When TaMo2ReS4Te4 in Pm is calculated with SevenNet-0 (machine-learned potential) (remark: doubtful: it includes the strain energy of another functional's geometry), the formation energy referenced to the Pm phases of Mo3ReS4Te4 and Ta3ReS4Te4 is -11.59 meV per atom.